compound & symmetry & case & method & remark & result \\
\hline
shorted BaTiO3-based FeCAP (P4mm phase, (001) orientation) with Au(001) electrodes & - & 17 cation planes thick, ending in BaO, fcc Au strained to fit the film, abrupt single-domain model & PBEsol with a finer k-mesh on r²SCAN+rVV10 geometries & the same calculation in HSE06 missed its lab check & Schottky barrier for electrons ΦBn (P away from the contact) 1.24 eV; EC − EF at the interface that the polarisation points towards 0.83 eV; p-type SBH (polarization away from the interface) 0.58 eV; hole Schottky barrier height with polarization pointing toward the interface 0.98 eV \\
Ru2Al3 & I4/mmm & F trapped at a vacancy of Al, the lowest of the inequivalent Al sites, F next to 4 Al and 1 Ru & r²SCAN & rough, from a coarse k-mesh & defect relaxation volume -1.7 Å^3 \\
diamond cubic elemental silicon & - & (In_Si–V_Si) defect complex, charge 0, spin 1/2, about C2h symmetry, nucleus: Si with 3 Si at 2.34 to 2.39 Å and 1 In at 2.86 Å, 3.81 Å from the atom with the most spin, mean of 4 alike & DD-PBE0 on HSE06 geometries & sensitive to the k-mesh & spin-up minus spin-down electron count in the atom's Voronoi cell 0.050 electrons \\
α-quartz silicon(IV) oxide & - & (As_Si–O_i) defect complex, charge 0, spin 1/2, about C1 symmetry, nucleus: Si with 4 O at 1.60 to 1.61 Å, 3.57 Å from the atom with the most spin & r²SCAN on HSE06 geometries & the isotropic part lacks core polarization & Si-29 contact hyperfine constant 2.66 MHz; axial spin-dipolar term b of the ²⁹Si A-tensor (A∥ = a_iso + 2b) -0.27 MHz \\
reaction SiIN(CH3)2* → SiN(CH3)2* + I* on C49-TiSi2(021) & - & - & non-spin-polarized r²SCAN+rVV10//rev-vdW-DF2 in VASP & the same calculation in rev-vdW-DF2 missed its lab check; these minima needn't be the lowest & ΔE‡_fwd relative to the local minimum adjoining the TS on the reactant side 0.158 eV; reverse barrier from the local minimum just after the transition state 0.462 eV \\
(11-20) surface of α-AlF3 & - & reaction Al* + 3 F* + 3 Hhfac(g) → Al vacancy + Al(hfac)3(g) + 3 HF(g) at a top Al atom (originally bonded to 5 F), surface area of 1.39 nm² per cell & r²SCAN+rVV10 & this method missed its lab check on which materials etch & overall reaction energy, normalized per atom removed 2.73 eV \\
stack of HfO2 on GaAs(110) & - & interface 2, the lower (110) face of GaAs against HfO2 & TASK & one small model of the interface; the same calculation in HSE06 missed its lab check & hole barrier from GaAs into amorphous HfO2 (VBM of GaAs minus VBM of amorphous HfO2) 2.73 eV; ΔEC = EC(a-HfO2) − EC(GaAs) 1.02 eV \\
NO adlayer on the Al/Ni-terminated NiAl(110) surface & - & in-plane cell area 0.94 nm² & r²SCAN+rVV10//rev-vdW-DF2 & not checked against measurements & adsorption energy per adsorbate averaged over the adlayer, 17.0 per square nanometre, negative if bound -1.18 eV \\
a 4-atom Ta cluster on a free monolayer of MoS2, with one top S in 16 missing & - & unreacted with the surface & GGA-PBEsol & the same calculation in r2SCAN+rVV10 missed its lab check; rests on an intact structure that is metastable against reacting with the surface; the flat form isn't level & energy of the heaped or upright form less the flat-lying form 0.93 eV \\
adsorbed layer of H atoms on Cu(111) & - & in-plane cell area 0.9 nm² & harmonic free energies on RPBE//rev-vdW-DF2 & rough, and ignores reactions & equilibrium adlayer density at 200 °C in 10 Pa H2 0.0 per nm²; equilibrium adlayer density at 300 °C in 10 Pa H2 0.0 per nm²; equilibrium adlayer density at 400 °C in 10 Pa H2 0.0 per nm² \\
gas-phase dissociative ionization e⁻ + iPr → C3H6 + H⁺ + 2 e⁻ & - & parent molecule: isopropyl radical & B2GP-PLYP-D3(BJ)//ωB97X-D3(BJ) & not checked against measurements & thermodynamic threshold energy at 0 K 15.09 eV \\
initially bare NiSi(010) surface (Pnma, shortest axis b) at an adsorbed H coverage of 3.5 nm⁻² & - & removal of one surface atom as SiH4(g), surface area of 1.13 nm² per cell & rev-vdW-DF2//r²SCAN+rVV10 & not checked against measurements; an upper bound; the starting surface has a lower form & energy required for removal at the least strongly held site found, any ligands being taken from the surface 3.43 eV \\